At the AM05 level, the neutral point defect Si_Sn (site 4 of 5) in monoclinic Si6GeSn5 [Cm, #8] (36-atom supercell, referenced to the pure elements) (remark: doubtful: it includes the strain energy of another functional's geometry) shows a defect formation enthalpy ΔHf of -0.16 eV.
At the SOGGA11 level, tetragonal NbNiO4 [I4_1md, #109] shows a largest on-site spin moment of 0.778 μ_B.